Computed values

[DFT (r2SCAN)] Sc8CoCu2 [No. 12], (201)-oriented surface: work function Φ = 2.85 eV
[DFT (r2SCAN)] MnFe3Al4 [No. 123], (104)-oriented surface: work function Φ = 4.61 eV
[DFT (r2SCAN)] Mg2In6Sn [No. 2], (010)-oriented surface: work function Φ = 4.07 eV
[DFT (r2SCAN)] Tb6RhCd5 [Immm], (012) surface: work function Φ = 3.17 eV
[DFT (r2SCAN)] CaCu10Zn2 [No. 69], (001)-oriented surface: work function Φ = 4.12 eV
[r2SCAN+rVV10] elemental terbium [No. 166], (0001)-oriented surface: work function Φ = 3.40 eV [measured: Tb (hcp, P63/mmc): work function 3.09 eV (photoelectric)]
[DFT (r2SCAN)] Zr3TlO [No. 63], (130)-oriented surface: work function Φ = 3.75 eV
[DFT (r2SCAN)] FePt4 [I4/m], (121) surface: work function Φ = 5.43 eV
[DFT (r2SCAN)] Ti6TlBi [Pm-3], (211) surface: work function Φ = 3.70 eV
[DFT (r2SCAN)] Nb6AlSb [Pm-3], (111) surface: work function Φ = 3.73 eV
[DFT (r2SCAN)] Ta3N [P6322], (10-12) surface: work function Φ = 3.90 eV
[DFT (r2SCAN)] FePd5 [No. 65], (100)-oriented surface: work function Φ = 4.81 eV